SnSiO4 in Cmmm, (010) surface, 6.4 Å film by DFT (PBEsol) -> ionization energy 7.57 eV
Ga2TeSe in P3m1 by MACE-MPA-0+D3(BJ) (machine-learned potential) -> formation energy -0.44 eV/atom
Pd4SiGe3 in Pm by PET-OMAD-S (machine-learned potential) -> formation energy -0.54 eV/atom
Mg3Zn5S8 in Pm by DFT (r2SCAN) -> lattice constant a 6.718 Å, lattice constant b 3.875 Å, lattice constant c 12.70 Å
RbAg2I3 in Cmcm by PET-OMAD-S (machine-learned potential) -> shear modulus (Hill average) 6.09 GPa, Young's modulus (Hill average) 15.46 GPa, highest zone-centre vibration of the computed cell 158.8 cm⁻¹, Poisson's ratio (Hill average) 0.270, longitudinal speed of sound in a polycrystal 1.956 km/s, transverse speed of sound in a polycrystal 1.097 km/s
Pt2Ga3 in P-3m1, (0001) surface plane, 10.5 Å thick film by DFT (r2SCAN) -> surface energy 1.20 J/m2
Ni2GeSi in Pmn21 by DFT (PBEsol) -> lowest optical phonon at the zone centre (negative if imaginary) 126.4 cm⁻¹
LiYCu4 in F-43m, Cd substituting for Cu, 1 in 16 by vdW-DF -> density of states within about 0.4 eV of the Fermi level 0.483 states/eV per atom